{"formula": "orthorhombic Y2Ag3Si", "sg": "Fmmm, #69", "xc": "DFT-r2SCAN", "nearest-neighbour Ag–Si distance [Å]": 2.52, "nearest-neighbour Y–Ag distance [Å]": 3.14}
{"formula": "tetragonal Cu4Au5", "sg": "I4/mmm, #139", "xc": "DFT-r2SCAN", "d_NN(Cu–Cu) [Å]": 2.68, "nearest-neighbour Cu–Au distance [Å]": 2.69, "d_NN(Au–Au) [Å]": 2.73}